1. BaTe2Y (R-3m, #166): r2SCAN+rVV10 photon-energy span of the optically clear window above the lowest-lying plasmon mode 0.00 eV, spectral bandwidth of optical hyperbolicity 0.00 eV, C* value in CIELAB colour space 21, lightness index L* 40, a* value 0.00, b* -21
2. As4K5 (C2/m, #12): r²SCAN photon-energy span of the optically clear window above the lowest-lying plasmon mode 1.66 eV, spectral bandwidth of optical hyperbolicity 0.42 eV, C* value in CIELAB colour space 9, lightness index L* 55, a* value -8, b* 4
3. ScZrPt2 (Fm-3m): r²SCAN photon-energy span of the optically clear window above the lowest-lying plasmon mode 0.00 eV, spectral bandwidth of optical hyperbolicity 0.00 eV, C* value in CIELAB colour space 46, lightness index L* 79, a* value -8, b* 45
4. Na2SnBi (P4/mmm): r2SCAN+rVV10 photon-energy span of the optically clear window above the lowest-lying plasmon mode 0.02 eV, spectral bandwidth of optical hyperbolicity 1.15 eV, C* value in CIELAB colour space 3, lightness index L* 87, a* value -1, b* -3